Simulation summary

At the r2SCAN-D4//ωB97X-D3(BJ) level, gaseous BMe(OH2) (name: aqua(methyl)boron) (remark: not checked against measurements) shows an IE_v of 8.87 eV and an adiabatic ionization energy of 6.00 eV. At the ωB97M-V//ωB97X-D3(BJ) level, gaseous Zn(OSiMe3) (name: (trimethylsiloxo)zinc) (remark: not checked against measurements) shows an IE_v of 8.58 eV, an adiabatic IP (cation undergoes rearrangement) of 6.01 eV, an EA_v of 1.69 eV, an EA (adiabatic) of 1.97 eV and a negative-ion vertical detachment energy of 2.37 eV. At the r2SCAN-D4//ωB97X-D3(BJ) level, gaseous MoF5Cl (name: chloropentafluoromolybdenum) (remark: not checked against measurements) shows an IE_v of 12.63 eV, an adiabatic ionization energy of 11.54 eV, an EA_v of 3.36 eV, an EA (adiabatic) of 3.86 eV and a negative-ion vertical detachment energy of 4.03 eV. According to ωB97M-V//ωB97X-D3(BJ), gaseous ZrCl3(Me-amd) (name: trichloro(N,N'-dimethylacetamidinato)zirconium) (remark: not checked against measurements) has an IE_v of 8.68 eV, an adiabatic ionization energy of 8.23 eV, an EA_v of 0.45 eV, an EA (adiabatic) of 0.88 eV and a negative-ion vertical detachment energy of 1.17 eV. At the ωB97M-V//ωB97X-D3(BJ) level, gaseous ZnCl(OAc) (name: (acetato)chlorozinc) (remark: not checked against measurements) shows an IE_v of 10.99 eV, an adiabatic IP (cation undergoes rearrangement) of 10.29 eV, an EA (adiabatic) of 0.81 eV and a negative-ion vertical detachment energy of 2.11 eV. At the r2SCAN-D4//ωB97X-D3(BJ) level, gaseous C6H5I (name: iodobenzene) (remark: this method's mean absolute error is over its lab check's limit) shows an IE_v of 8.48 eV. According to PBE0-D3(BJ)//ωB97X-D3(BJ), gaseous Pb(OH)3 (name: trihydroxolead) (remark: not checked against measurements) has an IE_v of 9.56 eV, an adiabatic ionization energy of 8.73 eV, an EA_v of 2.84 eV, an EA (adiabatic) of 3.50 eV and a negative-ion vertical detachment energy of 3.86 eV. According to B2GP-PLYP-D3(BJ)//ωB97X-D3(BJ), gaseous MgMe(NH2) (name: amido(methyl)magnesium) (remark: not checked against measurements) has an IE_v of 8.63 eV and an adiabatic ionization energy of 8.34 eV. According to B2GP-PLYP-D3(BJ)//ωB97X-D3(BJ), gaseous HCl (name: hydrogen chloride) has an IE_v of 12.62 eV. According to B2GP-PLYP-D3(BJ)//ωB97X-D3(BJ), gaseous SnMeF (name: fluoro(methyl)tin) (remark: not checked against measurements) has an IE_v of 8.92 eV, an adiabatic ionization energy of 8.63 eV, an EA_v of 0.75 eV, an EA (adiabatic) of 0.87 eV and a negative-ion vertical detachment energy of 0.93 eV. At the ωB97M-V//ωB97X-D3(BJ) level, gaseous Co(CO)2(NO)(N2) (name: dicarbonyl(dinitrogen)(nitrosyl)cobalt) (remark: spin-contaminated) shows an IE_v of 7.85 eV. At the B2GP-PLYP-D3(BJ)//ωB97X-D3(BJ) level, gaseous [Cu(iPr-amd)]2 (name: (N,N'-diisopropylacetamidinato)copper dimer) (remark: not checked against measurements; the double hybrid and the other functionals disagree) shows an IE_v of 7.36 eV and an adiabatic ionization energy of 7.06 eV. At the CCSD(T)//ωB97X-D3(BJ) level, gaseous tBuI (name: tert-butyl iodide) shows an IE_v of 9.02 eV and an adiabatic ionization energy of 8.87 eV. According to ωB97M-V//ωB97X-D3(BJ), gaseous PH2(NH2) (name: aminophosphine) (remark: not checked against measurements) has an IE_v of 9.86 eV and an adiabatic ionization energy of 8.53 eV. At the PBE0-D3(BJ)//ωB97X-D3(BJ) level, gaseous TaF2Cl2 (name: dichlorodifluorotantalum) (remark: not checked against measurements) shows an IE_v of 8.25 eV, an adiabatic ionization energy of 7.35 eV, an EA_v of 0.90 eV, an EA (adiabatic) of 1.80 eV and a negative-ion vertical detachment energy of 2.64 eV. At the CCSD(T)//ωB97X-D3(BJ) level, gaseous C2H3 (name: vinyl radical) (remark: not checked against measurements) shows an IE_v of 9.54 eV, an EA_v of 0.12 eV and a negative-ion vertical detachment energy of 1.13 eV. At the CCSD(T)//ωB97X-D3(BJ) level, gaseous Ir(CNMe) (name: (methyl isocyanide)iridium) (remark: not checked against measurements) shows an IE_v of 7.48 eV and an adiabatic ionization energy of 7.42 eV. At the B2GP-PLYP-D3(BJ)//ωB97X-D3(BJ) level, gaseous HfCp(OMe)2 (name: (cyclopentadienyl)dimethoxohafnium) (remark: not checked against measurements) shows an IE_v of 5.68 eV and an adiabatic ionization energy of 5.57 eV. According to PBE0-D3(BJ)//ωB97X-D3(BJ), gaseous Bi(OMe)2 (name: dimethoxobismuth) (remark: not checked against measurements) has an IE_v of 7.59 eV, an adiabatic ionization energy of 7.14 eV, an EA_v of 1.16 eV, an EA (adiabatic) of 1.47 eV and a negative-ion vertical detachment energy of 1.53 eV. According to B2GP-PLYP-D3(BJ)//ωB97X-D3(BJ), gaseous GaMe2(SiH3) (name: dimethyl(silyl)gallium) (remark: not checked against measurements) has an IE_v of 9.04 eV, an adiabatic ionization energy of 8.11 eV, an EA (adiabatic) of 0.32 eV and a negative-ion vertical detachment energy of 1.04 eV. At the r2SCAN-D4//ωB97X-D3(BJ) level, gaseous NiHCl (name: chlorohydridonickel) (remark: not checked against measurements) shows an IE_v of 10.73 eV, an adiabatic IP (cation undergoes rearrangement) of 8.84 eV, an EA_v of 2.18 eV, an EA (adiabatic) of 2.34 eV and a negative-ion vertical detachment energy of 2.55 eV. At the CCSD(T)//ωB97X-D3(BJ) level, gaseous In(Me-amd) (name: (N,N'-dimethylacetamidinato)indium) (remark: not checked against measurements) shows an IE_v of 7.39 eV and an adiabatic ionization energy of 7.07 eV. At the B2GP-PLYP-D3(BJ)//ωB97X-D3(BJ) level, gaseous GeH3(SH) (name: (sulfanyl)germane) (remark: not checked against measurements) shows an IE_v of 9.63 eV and an adiabatic ionization energy of 9.35 eV. According to ωB97M-V//ωB97X-D3(BJ), gaseous C2F3I (name: trifluoroiodoethylene) has an IE_v of 9.47 eV and an adiabatic ionization energy of 9.19 eV. According to r2SCAN-D4//ωB97X-D3(BJ), gaseous Si2H5(NiPr2) (name: (diisopropylamino)disilane) (remark: this method's mean absolute error is over its lab check's limit) has an IE_v of 7.46 eV. According to B2GP-PLYP-D3(BJ)//ωB97X-D3(BJ), gaseous Mo(EtCp)(NO) (name: (ethylcyclopentadienyl)(nitrosyl)molybdenum) (remark: not checked against measurements; a ground state's spin is unsure; spin-contaminated) has an IE_v of 6.41 eV, an adiabatic ionization energy of 6.15 eV, an EA_v of 1.10 eV and an EA (adiabatic) of 1.40 eV. At the ωB97M-V//ωB97X-D3(BJ) level, gaseous Mo(CO)(NH3) (name: ammine(carbonyl)molybdenum) (remark: not checked against measurements) shows an IE_v of 5.59 eV and an adiabatic ionization energy of 5.25 eV. According to B2GP-PLYP-D3(BJ)//ωB97X-D3(BJ), gaseous SiCl3(NEtMe) (name: trichloro(ethylmethylamino)silane) (remark: not checked against measurements) has an IE_v of 9.03 eV, an adiabatic ionization energy of 8.45 eV, an EA (adiabatic) of 0.16 eV and a negative-ion vertical detachment energy of 2.35 eV. At the PBE0-D3(BJ)//ωB97X-D3(BJ) level, gaseous Ta(NEt)I3 (name: (ethylimido)triiodotantalum) (remark: not checked against measurements) shows an IE_v of 8.73 eV, an adiabatic ionization energy of 8.61 eV and an EA (adiabatic) of 1.64 eV. At the CCSD(T)//ωB97X-D3(BJ) level, gaseous BBrI2 (name: bromodiiodoborane) shows an IE_v of 9.47 eV. According to ωB97M-V//ωB97X-D3(BJ), gaseous MeCp (name: methylcyclopentadienyl radical) (remark: not checked against measurements; spin-contaminated) has an IE_v of 7.96 eV. According to r2SCAN-D4//ωB97X-D3(BJ), gaseous SbHF2 (name: difluorohydridoantimony) (remark: not checked against measurements) has an IE_v of 10.66 eV, an adiabatic IP (cation undergoes rearrangement) of 9.34 eV, an EA (adiabatic) of 1.15 eV and a negative-ion vertical detachment energy of 2.86 eV.